Calculated properties

Q: What does PET-OMat-S (machine-learned potential) give for Al3 Co2 Cu3 in Pmmm?
A: The formation enthalpy is -0.22 eV per atom.

Q: What does PBEsol give for Sc4GeTe3 in Pm-3m (Immm order with 50% unlike pairs)?
A: The formation enthalpy is -1.09 eV per atom.